Compound  Symmetry  System  Functional  Remark  Result  expt.
NaBeAs  P-6m2  -  DFT-r2SCAN  -  mass per unit volume 3.11 g/cm3; decomposition energy (negative if stable) 24 meV per atom; cohesive energy 3.09 eV/atom  NaBeAs (Ni2In type, P63/mmc): density = 3.16 g/cm³ (directly measured density)
CaOs2P2  I4/mmm  -  r²SCAN+rVV10  -  mass per unit volume 10.01 g/cm3; decomposition energy (negative if stable) -26 meV per atom; cohesive energy 6.03 eV/atom; total DOS at the Fermi energy 0.26 per eV per atom  -
PbCdOCl2  P2_1/c  -  DFT-r2SCAN  -  net magnetization 0.00 μB/atom  -
AlRhO2(OH)2  Pm  -  r²SCAN+rVV10  -  E_form -1.76 eV/atom  -
Ba3GaSnH5  R3m  -  DFT-r2SCAN  -  mean atomic volume 22.5 Å³/atom  -
Li4IrO4  P2/m  -  DFT-r2SCAN  the magnetic order is undecided  net magnetization 0.00 μB/atom  -
rhenium(IV) chloride  C2  -  DFT-HSE06  -  calculated direct band gap 2.47 eV  -
CoFeF6  P2/m  transition: Néel  r²SCAN+U fit to orders, mean field  -  T_N^MF (total-energy mapping) 798 K  -
LiAsTeS  C2  -  r²SCAN+D4  -  mass per unit volume 4.20 g/cm3; decomposition energy (negative if stable) 41 meV per atom  -
ThSbN  Cmcm  -  DFT-r2SCAN  -  E_form -1.39 eV/atom  -
CaMnTc2O6  R3  -  DFT-r2SCAN  -  net magnetization 0.50 μB/atom  -
Ge5As2S8  Cm  without spin polarization  r²SCAN+rVV10  -  E_form -0.18 eV/atom  -